Q: What does r2SCAN give for an O atom (bonded to 2 Ga and 2 Zn; 3.78 Å from the defect) at an O vacancy holding one H (charge -1; as H on metal; the missing O was bonded to 2 In and 2 Zn; nearest metals In at 1.7 Å, Zn at 1.8 Å, In at 2.1 Å, Zn at 2.3 Å and Ga at 3.4 Å) in InGaZnO$_{4}$ in a low-density amorphous state at 5.24 g/cm³ (remark: such values missed their lab check; a learned potential made the glass; it may ionize in a larger cell; metals trap two of the electrons, and in HSE06 such forms are almost never as stable as charge +1)?
A: The electric quadrupole coupling constant C_Q of the O-17 nucleus is -2.99 MHz and the η$_{Q}$ is 0.48.